| formula | symmetry | system | method | remark | result | experimental value |
|---|---|---|---|---|---|---|
| cubic ScNbZn4 | No. 216 | - | DFT-PBEsol | - | mean atomic volume 15.3 Å³ per atom | - |
| orthorhombic NiAg | No. 51 | magnetic ordering: ferromagnetic | DFT-r2SCAN | doubtful: it includes the strain energy of another functional's geometry | heat of formation 0.35 eV/atom | - |
| trigonal LaOsSbO6 | No. 149 | - | CHGNet 0.3.0 (machine-learned potential) | - | lowest optical-branch frequency at the BZ center (negative for an imaginary mode) 80.16 cm⁻¹ | - |
| tetragonal LiInGa4Se8 | No. 111 | - | PET-OMAD-S (machine-learned potential) | - | G_VRH 17.28 GPa; Hill-averaged Young's modulus 44.07 GPa; elastic constant C11 57.37 GPa; elastic constant C12 40.49 GPa; elastic constant C13 19.26 GPa; elastic constant C33 37.88 GPa | - |
| trigonal NbMoTe4 | No. 164 | - | DFT-PBEsol | - | electronic DOS in a window of about ±0.4 eV centered on the Fermi energy 0.474 states/eV per atom | - |
| cadmium dolomite (Mg0.5Cd0.5CO3) | - | uniaxial [11-20] strain of -3% | DFT-HSE06 | - | theoretical minimum vertical band gap 6.533 eV | - |
| rhombohedral La4Zn2Mg | No. 166 | - | DFT-HSE06 | - | heat of formation -0.16 eV/atom | - |
| YAl3O6 | R-3 | - | MACE-MPA-0 (machine-learned potential) | without LO-TO splitting | top zone-centre optical mode 689 cm⁻¹ | - |
| Cs2AgBiBr6 | Fm-3m | +1.2% biaxial strain in the (001) plane | SCAN | - | hole effective mass (harmonic mean over directions) 0.350 m_0; strain energy E_s 1.303 meV/atom; mean in-plane stress (negative in compression) 0.537 GPa | - |
| GeSc2S4 | Fmmm | - | DFT-r2SCAN | - | mean atomic volume 20.1 Å³ per atom | - |
| TaNb3B4 | Pm-3m | +1.6% uniaxial strain along [110], other dimensions held | DFT-r2SCAN | - | electronic DOS in a window of about ±0.2 eV centered on the Fermi energy 0.214 states/eV per atom; strain energy E_s 4.242 meV/atom; uniaxial stress (tension positive) 6.831 GPa | - |
| CrB-type ScSi | - | - | vdW-DF | - | mean atomic volume 18.8 Å³ per atom | - |
| rhombohedral Fe2Cr3O8 | No. 160 | - | DFT-PBEsol | - | mean atomic volume 10.4 Å³ per atom | - |
| orthorhombic RuCo2IrRh2Al6 | No. 42 | - | HSEsol | - | electronic DOS in a window of about ±0.4 eV centered on the Fermi energy 0.129 states/eV per atom | - |
| tetragonal Sr2CaBN3 | No. 123 | - | MACE-MPA-0 (machine-learned potential) | - | compression modulus 75 GPa | - |
| tetragonal FePdAl2 | No. 123 | - | DFT-PBEsol | without LO-TO splitting | top zone-centre optical mode 427 cm⁻¹ | - |
| NaLaRu2O6 | P4/mmm | - | SevenNet-l3i5 (machine-learned potential) | - | elastic constant C44 30.20 GPa; Hill-averaged Poisson ratio 0.377; longitudinal wave velocity of the polycrystalline aggregate 6.101 km s⁻¹; S-wave velocity of the polycrystalline material 2.708 km s⁻¹; Debye temperature derived from elastic moduli 392.8 K | - |
| monoclinic Ba2Pd2TeSeO12 | No. 5 | keeping the Ca2Pd2TeSeO12 lattice | HSE03 | - | theoretical bandgap 3.12 eV | - |
| B8 AlAs | - | uniaxial [0001] strain of -2% | DFT-PBEsol | - | theoretical bandgap 0.00 eV | unstrained AlAs (zincblende, F-43m): band gap 2.15 eV (300 K, indirect) |
| rhombohedral TaV2N3 | No. 155 | - | DFT-r2SCAN | - | mean atomic volume 9.3 Å³ per atom | - |
| monoclinic O2ClF | No. 9 | - | HSE06+D3 | doubtful | CBM effective mass 3.87 m_0 | - |
| tetragonal Ca3HfSnO7 | No. 107 | - | AK13 | - | hole effective mass (harmonic mean over directions) 1.570 m_0 | - |
| VFe2B4 | Immm | - | DFT-PBEsol | - | mean atomic volume 7.7 Å³ per atom | - |
| ScRhPtSn | I-4m2 | - | DFT-PBEsol | - | electronic DOS in a window of about ±0.2 eV centered on the Fermi energy 0.381 states/eV per atom; average Fermi velocity 3.001 10⁵ m/s | - |
| triclinic C8H6N2O2Se4 | No. 2 | keeping the C8H6N2O2S4 lattice | EV93 | doubtful | CBM effective mass 0.55 m_0 | - |
| orthorhombic ordered ZnGa0.5Al0.5 | No. 51 | - | MACE-MPA-0 (machine-learned potential) | - | mean atomic volume 16.4 Å³ per atom | - |
| trigonal LaDyCu2Si2 | No. 164 | - | DFT-PBEsol | - | magnetization M 0.81 μ_B/atom | - |
| monoclinic ordered YTa0.5Nb0.5O4 | No. 3 | - | SCAN | doubtful: it includes the strain energy of another functional's geometry | heat of formation -3.59 eV/atom | - |
| cubic Ru3Ge | No. 225 | - | DFT-PBEsol | - | heat of formation 0.19 eV/atom | - |
| CrCo4Ga3 | P4/mmm | - | DFT-PBEsol | - | elastic constant C44 131.5 GPa; Hill-averaged Poisson ratio 0.339; longitudinal wave velocity of the polycrystalline aggregate 5.851 km s⁻¹; S-wave velocity of the polycrystalline material 2.891 km s⁻¹; Debye temperature derived from elastic moduli 429.5 K | - |
| orthorhombic LaNi4Pb | No. 65 | - | DFT-PBEsol | - | mean atomic volume 16.0 Å³ per atom | - |
| orthorhombic InS | No. 58 | uniaxial [100] strain of -3% | GLLB-SC | - | theoretical bandgap 2.62 eV | unstrained InS (orthorhombic, Pnnm): band gap 2.07 eV (4.2 K) |